| crystal | space group | case | functional | remark | result |
|---|---|---|---|---|---|
| ordered In0.5Ga0.5S | P63mc | - | DFT-LDA | - | cell volume per atom 22.7 Å³/atom |
| WSSe | - | sheet, -0.5% biaxial strain in its plane | GGA-PBEsol | - | E_vac − E_VBM 5.35 eV |
| ZrTiSi4 | F222 | -1.2% uniaxial strain along [100] | GGA-PBEsol | - | density of states N(E) averaged over approximately EF ± 0.2 eV 0.358 states/eV per atom |
| InGaNAs | Cm | - | MACE-MPA-0+D3(BJ) (machine-learned potential) | - | E_f -0.06 eV atom⁻¹ |
| lead(II) sulfide | - | two-dimensional (2D) nanosheet | DFT-LDA | - | mean nearest-neighbor separation 2.643 angstrom; geometric thickness (center to center of the outermost atoms) 2.818 angstrom; a 4.121 angstrom; average nearest-neighbor distance at the 5-coordinate Pb site 2.864 angstrom |
| ordered Mg0.25Zn0.75O | I-42m | - | r²SCAN | - | E_f -1.97 eV atom⁻¹ |
| ordered InAs0.5Sb0.5 | P-4m2 | - | revPBE | doubtful | stiffness matrix element C13 28.67 GPa; stiffness matrix element C33 58.08 GPa; stiffness matrix element C44 26.51 GPa |
| Y2AlBN4 | Cm | - | PET-OMAD-S (machine-learned potential) | - | minimum optical phonon frequency ω_min at the Γ point (imaginary modes negative) -522.2 cm-1 |